DFT results

formula, symmetry, system, method, remark, result
Mg2Sc6C, Fm-3m, -, MS1, -, electronic DOS in a window of about ±0.2 eV centered on the Fermi energy 0.968 states/eV per atom
AlIn2Se2P2, C2/m, -, SCAN, -, electronic DOS in a window of about ±0.2 eV centered on the Fermi energy 0.384 states/eV per atom
InAlSb2, C222, lattice parameters set to InGaSb2 values, r2SCAN, -, electronic DOS in a window of about ±0.2 eV centered on the Fermi energy 0.352 states/eV per atom; mean Fermi speed 10.59 10⁵ m/s
Pb3Si5, R3m, -, PBEsol, -, electronic DOS in a window of about ±0.2 eV centered on the Fermi energy 0.106 states/eV per atom; shear modulus (VRH average) 30.23 GPa; VRH Young's modulus 76.52 GPa; c11 97.42 GPa; c12 34.98 GPa; c13 29.53 GPa
C49-TiSi2, -, (100) in-plane biaxial strain of +2%, AM05, -, electronic DOS in a window of about ±0.2 eV centered on the Fermi energy 0.268 states/eV per atom; strain energy 8.985 meV/atom; average in-plane stress (σxx + σyy)/2 (tensile > 0) 5.159 GPa
Sc2PN, P4/mmm, at 1.5 GPa, rVV10, -, electronic DOS in a window of about ±0.2 eV centered on the Fermi energy 0.076 states/eV per atom
TiRhCu, C2/c, (010) in-plane biaxial strain of +3%, HSE06, -, electronic DOS in a window of about ±0.2 eV centered on the Fermi energy 0.344 states/eV per atom; strain energy 25.04 meV/atom; average in-plane stress (σxx + σyy)/2 (tensile > 0) 9.155 GPa
CdSn3O4, Amm2, (001) in-plane biaxial strain of +2%, v2-sregTM, -, electronic DOS in a window of about ±0.2 eV centered on the Fermi energy 0.040 states/eV per atom
LaScPt2Zn, I-4m2, on the lattice of SrScPt2Zn, PBEsol, -, "electronic DOS in a window of about ±0.2 eV centered on the Fermi energy 0.741 states/eV per atom; orientationally averaged unscreened plasma frequency 3.816 eV; ab-plane unscreened plasma frequency 3.960 eV; ħω_p,c 3.511 eV; direction-averaged ρλ 13.36 10⁻¹⁶ Ω m²; resistivity–mean free path product in the basal plane 12.12 10⁻¹⁶ Ω m²"
Zn3SnSeTe3, P4/mmm, -, r2SCAN, -, electronic DOS in a window of about ±0.2 eV centered on the Fermi energy 0.204 states/eV per atom
Y3AlN, Pm-3m, +1.6% biaxial strain in the (111) plane, LDA, -, electronic DOS in a window of about ±0.2 eV centered on the Fermi energy 0.378 states/eV per atom; strain energy 6.664 meV/atom; average in-plane stress (σxx + σyy)/2 (tensile > 0) 3.240 GPa
CuPd2In, Fm-3m, -, PBEsol, -, electronic DOS in a window of about ±0.2 eV centered on the Fermi energy 0.404 states/eV per atom; mean Fermi speed 8.046 10⁵ m/s
TiNb4, R-3m, -, TM, -, electronic DOS in a window of about ±0.2 eV centered on the Fermi energy 1.510 states/eV per atom
YCu3Si2, Cmmm, -, r2SCAN, -, electronic DOS in a window of about ±0.2 eV centered on the Fermi energy 0.278 states/eV per atom; orientationally averaged unscreened plasma frequency 5.113 eV; direction-averaged ρλ 14.64 10⁻¹⁶ Ω m²
InGaPSb, R3m, uniaxial [0001] strain of +3.6%, r2SCAN+rVV10, -, electronic DOS in a window of about ±0.2 eV centered on the Fermi energy 0.077 states/eV per atom; strain energy 11.47 meV/atom; tension-positive uniaxial stress 3.690 GPa
HfAuZn2, F-43m, -, TM, -, electronic DOS in a window of about ±0.2 eV centered on the Fermi energy 0.325 states/eV per atom; mean Fermi speed 7.180 10⁵ m/s
Mo2Co3Pt, P-6m2, -, r2SCAN, -, electronic DOS in a window of about ±0.2 eV centered on the Fermi energy 0.801 states/eV per atom; DOS spin polarization near EF -18.73 %; largest single-site spin moment (m_max) 1.741 μB
Zr2VTiSi4, Pm, -, HISS+SOC, -, electronic DOS in a window of about ±0.2 eV centered on the Fermi energy 0.279 states/eV per atom
VW3CN3, P-6m2, -, PBEsol, -, electronic DOS in a window of about ±0.2 eV centered on the Fermi energy 0.422 states/eV per atom; shear modulus (VRH average) 256.7 GPa; VRH Young's modulus 632.4 GPa; c11 728.7 GPa; c12 198.7 GPa; c13 196.8 GPa
Zr2CoNi, P21/m, at 8 GPa, HISS, -, electronic DOS in a window of about ±0.2 eV centered on the Fermi energy 0.564 states/eV per atom
BaMgHg2Al2, P-3m1, -, PBEsol, -, electronic DOS in a window of about ±0.2 eV centered on the Fermi energy 0.433 states/eV per atom; shear modulus (VRH average) 23.57 GPa; VRH Young's modulus 61.32 GPa; c11 105.7 GPa; c12 43.47 GPa; c13 25.41 GPa
Ti2MoRu, Fm-3m, -, v2-sregTM, -, electronic DOS in a window of about ±0.2 eV centered on the Fermi energy 0.984 states/eV per atom; mean Fermi speed 4.652 10⁵ m/s
Ti2SiC, P4/mmm, -, HSE06, -, electronic DOS in a window of about ±0.2 eV centered on the Fermi energy 0.102 states/eV per atom; shear modulus (VRH average) 99.18 GPa; VRH Young's modulus 249.2 GPa; c11 319.9 GPa; c12 128.4 GPa; c13 72.20 GPa
BaZrP2, R-3m, -, r2SCAN, -, electronic DOS in a window of about ±0.2 eV centered on the Fermi energy 0.130 states/eV per atom
Pt2CuLi, Fm-3m, on the lattice of Pt2CuZn, HSEsol, -, electronic DOS in a window of about ±0.2 eV centered on the Fermi energy 0.390 states/eV per atom; mean Fermi speed 6.243 10⁵ m/s
Ta2V2CN, P3m1, -, r2SCAN, -, "electronic DOS in a window of about ±0.2 eV centered on the Fermi energy 0.432 states/eV per atom; orientationally averaged unscreened plasma frequency 4.291 eV; ab-plane unscreened plasma frequency 4.131 eV; ħω_p,c 4.593 eV; direction-averaged ρλ 12.81 10⁻¹⁶ Ω m²; resistivity–mean free path product in the basal plane 13.20 10⁻¹⁶ Ω m²"
BaSrCu4, Immm, -, SG4, -, electronic DOS in a window of about ±0.2 eV centered on the Fermi energy 0.408 states/eV per atom
HfMoN, P4/nmm, -, WC, -, electronic DOS in a window of about ±0.2 eV centered on the Fermi energy 0.403 states/eV per atom
Nb2V3Al, R-3m, (11-20) in-plane biaxial strain of -1.2%, r2SCAN+SOC, -, electronic DOS in a window of about ±0.2 eV centered on the Fermi energy 0.995 states/eV per atom; strain energy 3.529 meV/atom; average in-plane stress (σxx + σyy)/2 (tensile > 0) -3.227 GPa
ZrTaSi, P4/nmm, -, PBEsol, doubtful, electronic DOS in a window of about ±0.2 eV centered on the Fermi energy 0.398 states/eV per atom
Nd2Ni2GeSi, P-6m2, -, r2SCAN, -, electronic DOS in a window of about ±0.2 eV centered on the Fermi energy 0.983 states/eV per atom; DOS spin polarization near EF -14.52 %; largest single-site spin moment (m_max) 3.131 μB
Ag2Au, I4/mmm, (001) in-plane biaxial strain of +1%, HLE17, -, electronic DOS in a window of about ±0.2 eV centered on the Fermi energy 0.238 states/eV per atom; mean Fermi speed 12.76 10⁵ m/s